DFT (PBE) run on SnSi5C6 [No. 156], +1.6% uniaxial deformation along [0001] finished: harmonic mean of the directional hole effective masses = 0.595 m_e, E_strain = 4.148 meV per atom, uniaxial stress (tension positive) = 7.291 GPa
DFT (PBE) run on Hg2ZnTe3 [No. 5], +1% strain along [100], no Poisson relaxation (remark: doubtful) finished: harmonic mean of the directional hole effective masses = 0.514 m_e
GFN1-xTB (tight binding) run on Zr2SnPtS8 [No. 12], under biaxial strain of +2.4% in the (100) plane, other dimensions fixed finished: harmonic mean of the directional hole effective masses = 0.961 m_e, E_strain = 6.276 meV per atom, mean in-plane stress (negative in compression) = 2.000 GPa
DFT (PBE) run on t-lanthanum niobate (remark: doubtful) finished: harmonic mean of the directional hole effective masses = 2.230 m_e
LAK run on KCNS [No. 57] (remark: doubtful) finished: harmonic mean of the directional hole effective masses = 1.461 m_e
PW91 run on YTaO4 [P-4m2] finished: harmonic mean of the directional hole effective masses = 1.543 m_e
DFT (PBE) run on lanthanum yttrium oxide (LaYO3) [No. 156], under biaxial strain of +2.4% in the (0001) plane (remark: doubtful) finished: harmonic mean of the directional hole effective masses = 1.261 m_e
DFT (r2SCAN) run on PZT 50/50 (Pb2ZrTiO6) [No. 25], under biaxial strain of +1% in the (001) plane, other dimensions fixed (remark: doubtful) finished: harmonic mean of the directional hole effective masses = 0.585 m_e
DFT (PBEsol) run on Ba3ZrTi2O9 [Cmm2], +1.6% biaxial strain in the (100) plane (remark: doubtful) finished: harmonic mean of the directional hole effective masses = 1.203 m_e
GFN1-xTB (tight binding) run on WMo3S3Se5 [No. 156], under biaxial strain of -1.2% in the (0001) plane (remark: doubtful: it relaxed to a cell whose proportions differ from the given one's by over 8%) finished: harmonic mean of the directional hole effective masses = 0.901 m_e, E_strain = 3.084 meV per atom, mean in-plane stress (negative in compression) = -2.223 GPa
DFT (PBEsol) run on Ti2ZrSnO8 [No. 82] (remark: doubtful) finished: harmonic mean of the directional hole effective masses = 2.795 m_e
DFT (PBE) run on WMo3O12, 2D sheet, +1% in-plane biaxial strain finished: harmonic mean of the directional hole effective masses = 1.283 m_e, E_strain = -0.004 meV per atom, average in-plane stress (tensile positive) = 1.290 N/m